## interstitial N at the coincidence interface of Si-terminated CoSi2(111) with bcc Ta(110), one impurity atom per 1.22 nm², near-coincidence match of 5:8 surface cells, in-plane rotation 24.7°, misfit accommodated by straining the tantalum 0.5% and -1.5%
r²SCAN results
remark: not checked against measurements; an idealized interface, with no sites tried inside the Ta; the conductor would break within itself first
free-surface segregation energy from its most stable form, which pushes one Co off its site into an interstice, in bulk CoSi2 (negative if bound) (solute on the CoSi2 fracture surface): -1.48 eV

## interstitial F at the coincidence interface of Si-terminated CoSi2(111) with N-terminated wurtzite AlN(000-1), areal solute density 1/1.10 nm⁻², commensurate 9:13 surface cells, θ = 13.9°, ε(AlN) = 0.7%, 0.7%
r²SCAN results
remark: not checked against measurements; an idealized interface, with no sites tried inside the AlN; a lower, rearranged form isn't counted; a lower, rearranged form on a fracture surface isn't counted; the conductor would break within itself first
free-surface segregation energy from its most stable form, which pushes one Co off its site into an interstice, in bulk CoSi2 (negative if bound) (solute on the CoSi2 fracture surface): -3.21 eV